{"compound": "CoPt2Ni3", "space_group": "Cm", "method": "EAM (force field)", "shear modulus (Hill average) [GPa]": 59.93, "Young's modulus (Hill average) [GPa]": 163.5, "Poisson's ratio (Hill average)": 0.364, "longitudinal speed of sound in a polycrystal [km/s]": 4.396, "transverse speed of sound in a polycrystal [km/s]": 2.033, "elastic Debye temperature [K]": 298.4}